Computed values

When the AgAu2SrZn2(10-10) surface [P-3m1, trigonal] (11.6 Å film) is calculated with PBEsol, the work function is 4.10 eV. When the (100) surface of Fe2Pd8Al [C2/m] (6.6 Å film) is calculated with HSE06, the work function is 4.32 eV. When the (110) surface of PtAg3Zn4 [P4/mmm] (10.2 Å film) is calculated with LDA, the work function is 4.92 eV. When the AsBaSb(11-20) surface [P3m1, trigonal] (7.2 Å film) is calculated with PBEsol, the work function is 3.23 eV. We ran PBEsol on the CHfTi2(100) surface [Cmmm, orthorhombic] (11.4 Å film) and found that its work function is 4.09 eV. We ran r2SCAN+D3(BJ)-ATM on the AgAuScY(110) surface [F-43m, cubic] (7.4 Å film) and found that its work function is 3.40 eV. We ran HSE06 on the Rh2Ta(010) surface [Cmmm, orthorhombic] (6.0 Å film) (remark: doubtful) and found that its work function is 4.76 eV. We ran PBEsol on the (001) surface of MoAl [Fd-3m] (7.7 Å film) and found that its work function is 4.18 eV.